H_i in amorphous InGaZnO<sub>4</sub> generated with a cooling rate of 270 K/ps, 168-atom supercell, sample 3, E<sub>F</sub> at the CBM, referenced to ½H<sub>2</sub> / HISS (remark: a learned potential made the glass; the activation energy is too high, to judge by measurements) / ΔE<sub>f</sub>(min) + ΔE<sub>m</sub>(long-range) for charge state +1: 0.62 eV